rVV10 gives a sheet of WMo4S4Se6 (space group Cm) (1 layer) an energy of formation of -0.63 eV per atom.
HSE06+D3(BJ) gives Hf4Ni4BiSb3 (space group Fmm2) (remark: doubtful: it includes the strain energy of another functional's geometry) an energy of formation of -0.43 eV per atom.
optB88-vdW gives a 2D form of TaWO4 (space group Cm) (1-layer) (remark: doubtful: it includes the strain energy of another functional's geometry) an energy of formation of -2.30 eV per atom.
r2SCAN+D3(BJ) predicts that a sheet of Ga8Te3Se5 (space group Cm) (1 layer) has an energy of formation of -0.50 eV per atom.
PBEsol gives MnRhCoSi (space group F-43m) an energy of formation of -0.48 eV per atom.
MACE-MPA-0+D3(BJ) (machine-learned potential) predicts that MgTiIrGa (space group F-43m) has an energy of formation of -0.59 eV per atom.
optPBE-vdW gives IrNi6Cu5 (space group Immm) (remark: doubtful: it includes the strain energy of another functional's geometry) an energy of formation of 0.07 eV per atom.
r2SCAN+SOC gives CaPtAl (space group Pbcm) (remark: doubtful: it includes the strain energy of another functional's geometry) an energy of formation of -1.00 eV per atom.
SevenNet-l3i5 (machine-learned potential) gives Pd2TeSe6 (space group P-31m) an energy of formation of -0.17 eV per atom.
MACE-MPA-0 (machine-learned potential) gives In4Sn3O12 (space group P1) an energy of formation of -1.75 eV per atom.
r²SCAN gives ScIn2CrO6 (space group R3) an energy of formation of -2.45 eV per atom.
AM05 gives In4Al4N2As3P3 (space group Cm) (remark: doubtful: it includes the strain energy of another functional's geometry) an energy of formation of -0.27 eV per atom.